Calculated properties

At the revPBE+D3(BJ) level, a nanosheet of gallium sulfide (GaS) in R-3m, rhombohedral (layer count 3) shows a valence band maximum below the vacuum level of 5.69 eV. Measurements on GaS (P63/mmc) find an ionisation energy of 6.5 eV.

According to GGA-PBE, a nanosheet of Ge<sub>10</sub>SiCP<sub>12</sub> has a valence band maximum below the vacuum level of 5.54 eV.

At the HSE06 hybrid DFT level, a nanosheet of PbSb<sub>2</sub>Te<sub>4</sub> in R-3m, rhombohedral (layer count 1) shows a valence band maximum below the vacuum level of 5.41 eV.

According to DFT-LDA, a nanosheet of platinum thallium bismuth iodide (Pt<sub>4</sub>Tl<sub>2</sub>Bi<sub>3</sub>I<sub>3</sub>) in Cm, monoclinic (layer count 2) (remark: doubtful) has a valence band maximum below the vacuum level of 4.69 eV.

At the PBE+D3(BJ) level, a sheet of WMoTe4 in Cm (2 layers) (remark: doubtful) shows a valence band maximum below the vacuum level of 4.70 eV.

According to BLYP, Ge (110) in Ia-3, cubic (4.9 Å film with H-terminated surfaces) has a valence band maximum below the vacuum level of 4.64 eV.

According to HSE06@PBE, the (010) surface plane of gallium aluminum selenide (GaAlSe<sub>3</sub>) in Cm, monoclinic (slab thickness = 3.8 Å) has a valence band maximum below the vacuum level of 5.75 eV.

At the GGA-PBEsol level, the (110) surface of antifluorite Na2Se in Fm-3m (19.4 Å film) shows a valence band maximum below the vacuum level of 4.63 eV.